Simulation summary

We ran DD-r2SCANH on CsRbBr2F2 (I4mm) and found that its calculated widest gap near the Fermi level is 5.803 eV and its calculated gap between filled and empty levels is 5.803 eV.

When the (110) surface of RhInBi (F-43m) (6.8 Å film) is calculated with LDA (remark: doubtful: it includes the strain energy of another functional's geometry), the surface energy is 1.0 J/m2.

When trigonal SrZnO₂(101̄0) (P3₁21) (6.5 Å slab) is calculated with r2SCAN+D3(BJ), the surface energy is 1.2 J/m2.

When rhombohedral Hf₂ZrVN₄(112̄0) (R3m) (7.9 Å slab) is calculated with vdW-DF-cx, the density of states within about 0.2 eV of the Fermi level is 0.525 states/eV per atom.

When a neutral missing Ag atom (v_{Ag}) (next to 2 Ag, 9 Al and 1 Cu) in orthorhombic Ag₂CuAl₄ (Imm2) (35-atom supercell, referenced to the pure elements) is calculated with r2SCAN, the defect formation energy is 0.5 eV.

We ran PBEsol on tetragonal BaMgZr₂O₆ (I4̄2m) and found that its mean electron mass is 1.01 m_e.

We ran TASK on monoclinic In₂Te₄S (C2/m) and found that its calculated band gap is 1.2 eV.

When O replacing F (O_{F}) in rutile NiF₂ (1/16 substitution) is calculated with r2SCAN+rVV10 (remark: doubtful: the run may have ended in a false, metastable or unconverged electronic or spin state), the substitution energy is 2.7 eV.